DFT results

Formula & Symmetry & System & Theory & Remark & Result \\
\hline
Ba2IrO4 & I4/mmm & - & r2SCAN+SOC & - & density of states within about 0.2 eV of the Fermi level 0.441 states/eV per atom \\
MoW6Al & R-3m, no. 166 & - & PBEsol & - & density of states within about 0.2 eV of the Fermi level 0.546 states/eV per atom; shear modulus (Hill average) 117.6 GPa; Young's modulus (Hill average) 310.1 GPa; elastic constant C11 455.3 GPa; elastic constant C12 216.7 GPa; elastic constant C13 185.6 GPa \\
Y2TiFe3Ge4 & C222, no. 21 & constrained to the Y2MnFe3Ge4 lattice & vdW-DF2 & - & density of states within about 0.2 eV of the Fermi level 0.761 states/eV per atom; spin polarisation near the Fermi level -28.82 %; largest spin moment on one atom 1.483 μB \\
In2AlAs2Sb & P-3m1, no. 164 & - & TASK & - & density of states within about 0.2 eV of the Fermi level 0.366 states/eV per atom \\
Ta2Cr3Fe & R-3m, no. 166 & - & r2SCAN & - & density of states within about 0.2 eV of the Fermi level 0.724 states/eV per atom; spin polarisation near the Fermi level 28.82 %; largest spin moment on one atom 2.372 μB \\
Zr2FeN & P63/mmc, no. 194 & - & WC & - & density of states within about 0.2 eV of the Fermi level 0.469 states/eV per atom; spin polarisation near the Fermi level -6.78 %; largest spin moment on one atom 1.187 μB \\
Y4SbTe3S & Cm & - & PBEsol & - & density of states within about 0.2 eV of the Fermi level 0.247 states/eV per atom \\
LuCo & Cmcm, no. 63 & - & MS-PBEl & doubtful: the average over energy may be far from the value at the Fermi level itself, and can even change the other way & density of states within about 0.2 eV of the Fermi level 0.898 states/eV per atom \\
ZrCo2Sb2 & P-3m1 & - & r2SCAN & - & density of states within about 0.2 eV of the Fermi level 0.710 states/eV per atom \\
PdAuAg2Sn6 & P2, no. 3 & uniaxial strain ε = -1.6% along [100] & PBEsol & - & density of states within about 0.2 eV of the Fermi level 0.417 states/eV per atom; energy relative to the unstrained cell 0.692 meV/atom; uniaxial stress, positive in tension -0.345 GPa \\
NbRu5Al4 & P4/mmm, no. 123 & at a pressure of 5 GPa & HSE06 & - & density of states within about 0.2 eV of the Fermi level 0.329 states/eV per atom \\
purple plague (AuAl2) & Fm-3m, no. 225 & shear strain of +4.5% between the [001] and [110] directions & PBEsol & - & density of states within about 0.2 eV of the Fermi level 0.304 states/eV per atom; mean Fermi velocity 10.55 10⁵ m/s; energy relative to the unstrained cell 5.169 meV/atom; shear stress 2.298 GPa \\
ordered In0.75Al0.25As & R-3m, no. 166 & constrained to the In3AlP4 lattice & LDA & doubtful & density of states within about 0.2 eV of the Fermi level 0.442 states/eV per atom \\
Cu2CoAl3 & P4/mmm, no. 123 & - & HSE06 & - & density of states within about 0.2 eV of the Fermi level 0.120 states/eV per atom; spin polarisation near the Fermi level 15.00 %; largest spin moment on one atom 1.075 μB \\
La3ScPt4 & P4/mmm & on the lattice of Ca3ScPt4 & LDA (VWN) & doubtful & density of states within about 0.2 eV of the Fermi level 0.709 states/eV per atom \\
TaW3 & Immm, no. 71 & biaxially strained by -1.5% in the (100) plane & LAK & - & density of states within about 0.2 eV of the Fermi level 0.330 states/eV per atom; mean Fermi velocity 8.040 10⁵ m/s \\
Pd2Pt2Al & I4/mmm, no. 139 & - & HSE06 & - & density of states within about 0.2 eV of the Fermi level 0.414 states/eV per atom \\
NpNi2Ge2 & I4/mmm, no. 139 & - & PBEsol & not the ground state; doubtful & density of states within about 0.2 eV of the Fermi level 2.113 states/eV per atom; largest spin moment on one atom 3.407 μB \\
RuIr7 & Fm-3m, no. 225 & - & WC & - & density of states within about 0.2 eV of the Fermi level 0.984 states/eV per atom \\
CuZnGa2 & Cmcm, no. 63 & biaxially strained by -1% in the (010) plane & optB88-vdW & - & density of states within about 0.2 eV of the Fermi level 0.243 states/eV per atom \\
beta-W-type Nb3In & - & uniaxial strain ε = +1.5% along [110] & PBEsol & - & density of states within about 0.2 eV of the Fermi level 1.445 states/eV per atom; energy relative to the unstrained cell -1.808 meV/atom; uniaxial stress, positive in tension -0.559 GPa \\
NaRhF6 & R-3, no. 148 & - & r2SCAN & doubtful: the cells may be in different spin or electronic states, so their differences needn't come from the stated change & density of states within about 0.2 eV of the Fermi level 0.687 states/eV per atom \\
PuAl3 & Pm-3m, no. 221 & - & PBEsol+SOC & not the ground state & density of states within about 0.2 eV of the Fermi level 1.611 states/eV per atom; largest spin moment on one atom 4.467 μB; largest orbital moment on one atom, in size 2.384 μB \\
In3As2Sb & P-3m1, no. 164 & uniaxial strain ε = +2.4% along [0001] & r2SCAN+D3(BJ) & - & density of states within about 0.2 eV of the Fermi level 0.446 states/eV per atom \\